First-principles data

rhombohedral ordered Hf0.5Ti0.5N [R-3m, no. 166]; r²SCAN; Ti–N nearest-neighbor distance 2.18 angstrom; Hf–N nearest-neighbor distance 2.22 angstrom
rhombohedral BaSrNiCu [R3m, no. 160]; r2SCAN+rVV10; Ni–Cu nearest-neighbor distance 2.44 angstrom; Sr–Cu nearest-neighbor distance 3.11 angstrom; Ba–Ni nearest-neighbor distance 3.20 angstrom
Ba4ZrTi3O12 [R-3m]; r²SCAN; Ti–O nearest-neighbor distance 1.90 angstrom; Zr–O nearest-neighbor distance 2.10 angstrom; Ba–O nearest-neighbor distance 2.74 angstrom
monoclinic NbWTe4 [Cm, no. 8]; r2SCAN+rVV10; W–Te nearest-neighbor distance 2.72 angstrom; Nb–Te nearest-neighbor distance 2.75 angstrom